compound; system; functional; remark; upper bound on log10(k∞/s⁻¹) at 200 °C; upper bound on log10(k∞/s⁻¹) at 300 °C; upper bound on log10(k∞/s⁻¹) at 400 °C
gas-phase reaction BCl2(OtBu) → BCl(OtBu) + Cl; -; a collision-limit estimate on CCSD(T)//PBE0-D3(BJ); not checked against measurements; -36.2; -26.8; -20.2
gas-phase reaction SiH3(OSiMe3) → SiH3 + OSiMe3; -; a collision-limit estimate on PBE0-D3(BJ); not checked against measurements; -37.7; -27.8; -20.9
the gas-phase reaction TaCl4 → TaCl3 + Cl; -; a collision-limit estimate on ωB97M(2)//PBE0-D3(BJ); "not checked against measurements; a ground state's spin is unsure"; -29.9; -21.9; -16.2
gas-phase reaction ZrHCl3 → ZrHCl2 + Cl; -; a collision-limit estimate on r2SCAN-D4//PBE0-D3(BJ); not checked against measurements; -37.9; -28.3; -21.5
gas-phase reaction InMe2(OPh) → InMe2 + OPh; -; a collision-limit estimate on ωB97M-V//PBE0-D3(BJ); not checked against measurements; -12.2; -6.7; -2.8
gas-phase reaction SiMe3(OMe) → SiMe3 + OMe; -; a collision-limit estimate on r2SCAN-D4//PBE0-D3(BJ); not checked against measurements; -31.6; -22.8; -16.7
gas-phase reaction Sb(NiPr2)3 → Sb(NiPr2)2 + NiPr2; -; a collision-limit estimate on r2SCAN-D4//PBE0-D3(BJ); not checked against measurements; 3.3; 6.4; 8.6
the gas-phase reaction Bi(NEt2)3 → Bi(NEt2)2 + NEt2; -; a collision-limit estimate on PBE0-D3(BJ); not checked against measurements; 1.7; 5.0; 7.3
gas-phase reaction Mo(CO)5(thf) → Mo(CO)5 + THF; thf: tetrahydrofuran; a collision-limit estimate on ωB97M-V//PBE0-D3(BJ); not checked against measurements; 7.1; 9.1; 10.5
gas-phase reaction PbF2 → PbF + F; -; a collision-limit estimate on r2SCAN-D4//PBE0-D3(BJ); "not checked against measurements; spin-orbit coupling is treated only roughly"; -31.9; -23.6; -17.7
gas-phase reaction PCl2(OtBu) → PCl2 + OtBu; -; a collision-limit estimate on ωB97M(2)//PBE0-D3(BJ); not checked against measurements; -20.6; -13.6; -8.7
gas-phase reaction TaF5(py) → TaF5 + pyridine; py: pyridine; a collision-limit estimate on ωB97M(2)//PBE0-D3(BJ); not checked against measurements; 2.4; 5.2; 7.1